According to HSE06+D3, La4HF3Cl8 [Imm2, #44] (under 1.5 GPa) has a calculated smallest direct gap of 5.554 eV. According to PET-MAD-S 1.6 (machine-learned potential), Y2C3N6 [C2/m] (remark: without LO-TO splitting) has a highest zone-center phonon frequency of 2043 cm⁻¹. According to GGA-PBEsol, GeC [R3m, #160] (at the lattice parameters of SiC) has a mean electron effective mass of 0.45 electron masses. At the r2SCAN meta-GGA level, Sn2PtTe6 [P-3m1, #164] shows a density of states within about 0.2 eV of the Fermi level of 0.328 states/eV per atom. At the r2SCAN meta-GGA level, Pb2Sn2S3Te [Pmm2, #25] shows a formation energy of -0.46 eV per atom. At the PBEsol+D3(BJ) level, Pb2Hg3S4Se [Imm2, #44] (remark: doubtful: it includes the strain energy of another functional's geometry) shows a formation energy of -0.19 eV per atom. According to MACE-MPA-0 (machine-learned potential), PtNi6Cu [P4/mmm, #123] has an elastic constant C44 of 124.7 GPa, a Poisson's ratio (Hill average) of 0.304, a longitudinal speed of sound in a polycrystal of 5.403 km/s, a transverse speed of sound in a polycrystal of 2.867 km/s and an elastic Debye temperature of 420.1 K. According to PET-OMat-S (machine-learned potential), BaZrV2O8 [P-3m1] has a bulk modulus of 63 GPa. At the GGA-PBEsol level, Zr4MoIr3 [I4/mmm, #139] shows a bulk modulus of 204 GPa. At the AM05 level, FeTe [P63/mmc, #194] shows a density of states within about 0.2 eV of the Fermi level of 0.846 states/eV per atom, a mean Fermi velocity of 3.465 10⁵ m/s, a spin polarisation near the Fermi level of -5.53 % and a largest spin moment on one atom of 1.441 μB. Experimentally, FeTe (P4/nmm) has an ordered moment of 2 μB (for Fe, approximate value, slight excess Fe, neutron diffraction). According to DFT-LDA, ordered Ca4Mg2.5Zn0.5 [Cmmm, #65] has a density of states within about 0.4 eV of the Fermi level of 0.797 states/eV per atom. At the HISS level, SrCr2O5 [P21/m] (remark: doubtful) shows a hole mass (harmonic mean over directions) of 2.143 m_e. According to PET-OMAD-S (machine-learned potential), Mg4In4Ge [Cm, #8] has a lowest optical phonon at the zone centre (negative if imaginary) of 30.94 cm⁻¹. According to r2SCAN meta-GGA, Ti3Mo3C4 [P3m1] has a volume of 12.3 Å³ per atom. At the GGA-PBEsol level, Sr2FeTaO6 [Fm-3m, #225] shows a formation energy of -2.68 eV per atom. According to SOGGA, Ni3S [C2/m, #12] has a volume of 11.3 Å³ per atom.